Calculated properties

methylated amorphous SiO2 with 2.8 × 10¹⁴ Si-CH3/cm² and 1.4 × 10¹⁴ OH/cm² (SiOCH model), reaction PH3 → PH2* + H* (with the H going to the surface's O, opening one of the surface's Si-O bonds), 1.45 nm² cell / r²SCAN+rVV10 (remark: one patch of a glass that a learned potential made; the slab may have a lower form) / length of the H-O bond created by the reaction, measured in the product 0.96 angstrom / length of the P-Si bond created by the reaction, measured in the product 2.23 angstrom
an O vacancy with added 2 H near the interface of amorphous HfO2 on amorphous InGaZn4O7, 1.8 Å into the amorphous InGaZn4O7 from interface 1 / DFT-HSE06 (remark: one site in one model; a lower structure may be missing; the passivant doesn't stay bonded at the defect; not checked against measurements) / E_b relative to 2 free H atoms (positive if bound), E_F at the VBM of a-InGaZn4O7 10.54 eV / binding energy against dissociation into 2 free H atoms (positive = bound), at E_F = E_V + E_g/2 of amorphous InGaZn4O7 8.06 eV / total detachment energy of 2 H to free atoms, Fermi level at the conduction band edge of amorphous InGaZn4O7 5.59 eV
reaction TiF(OH)3(g) → TiF(OH)2(g) + OH(g) / r²SCAN-D4//ωB97X-D3(BJ) (remark: not checked against measurements) / bond strength (BDE, 0 K) 4.70 eV
wet-etch step in which aqueous F⁻ breaks the Ge-Si bond of the SiGe cluster model GeH2(SiH3)-SiH3, 3 further explicit waters, etchant at 1 mol/L, direct path with no adduct / LC-ωPBE-D3(BJ)/SMD//B3LYP-D4 (remark: this method missed its lab check; the change with temperature is unreliable; ωB97M-V's barriers for Ge and SiGe are far above those from measured etch rates) / common logarithm of the transition-state theory (TST) rate per bond per second in 1 molar etchant at 80 °C -16.3
the aqueous equilibrium [Mn(H2O)6]²⁺ + HPO4²⁻ ⇌ [Mn(HPO4)(H2O)5] + H2O, ligand, in any protonation state: phosphate / r²SCAN-D4/SMD//B3LYP-D4 with no outer waters (remark: the same calculation in ωB97M-V/SMD missed its lab check; the method's mean absolute error on like measurements is 8.8 log units) / log₁₀ K_bind (25 °C) 13.2
dissociative electron attachment to gas-phase GaCl2(PH3) producing GaCl2⁻ and PH3 / ωB97M-V//ωB97X-D3(BJ) (remark: not checked against measurements) / thermochemical threshold at 0 K -2.71 eV
Mo single atom + V_S(top) + V_S(bottom), nearest pair, in free-standing 1T-HfS2 monolayer, where it lands / r²SCAN+rVV10 / QTAIM charge of Mo -0.34 e / Hirshfeld magnetic moment of Mo 1.27 μ_B / total magnetic moment 2 μ_B / minimum Mo–S distance 2.41 angstrom / minimum Mo–Hf distance 2.65 angstrom
reaction Ru(acac)2(CO)2(g) + 9 O2(g) → Ru(s) + 12 CO2(g) + 7 H2(g), acac: acetylacetonate / r²SCAN+rVV10//rev-vdW-DF2 (remark: this method missed its lab check, putting depositions too far uphill) / reaction energy (electronic) -33.02 eV / Δ_rG at 200 °C, p_i = 1 bar for every gas -39.23 eV / Δ_rG at 300 °C, p_i = 1 bar for every gas -40.29 eV / Δ_rG at 400 °C, p_i = 1 bar for every gas -41.36 eV
splitting of surface-bound Pt(PF3) into one platinum adatom and adsorbed PF3 on the silicon-terminated (011) face of PtSi (unit-cell edges b < a < c) / harmonic transition-state theory on optB88-vdW//rev-vdW-DF2 (remark: the same calculation in rev-vdW-DF2 missed its lab check on barriers) / decadic logarithm of the forward rate coefficient in s⁻¹ at 200 °C -2.0 / decadic logarithm of the forward rate coefficient in s⁻¹ at 300 °C 0.7 / decadic logarithm of the forward rate coefficient in s⁻¹ at 400 °C 2.6 / common logarithm of the rate constant of the back reaction in s⁻¹ per site, at 300 °C and unit coverages 13.1
gaseous AsI3, name: arsenic triiodide / PBE0-D3(BJ)//ωB97X-D3(BJ) / vertical ionization potential 8.90 eV
H2O* → OH* + H* on Ir(111) / harmonic transition-state theory on r²SCAN+rVV10//rev-vdW-DF2 (remark: the same calculation in rev-vdW-DF2 missed its lab check on barriers) / decadic logarithm of the forward rate coefficient in s⁻¹ at 200 °C 4.5 / decadic logarithm of the forward rate coefficient in s⁻¹ at 300 °C 5.7 / decadic logarithm of the forward rate coefficient in s⁻¹ at 400 °C 6.6 / common logarithm of the rate constant of the back reaction in s⁻¹ per site, at 300 °C and unit coverages 7.5 / reactive sticking coefficient at 300 °C (log10) -3.6
the gas-phase dissociative ionization e⁻ + Si(NCO)3 → Si(NCO)2⁺ + NCO + 2 e⁻ / B2GP-PLYP-D3(BJ)//ωB97X-D3(BJ) (remark: not checked against measurements) / thermochemical threshold at 0 K 12.44 eV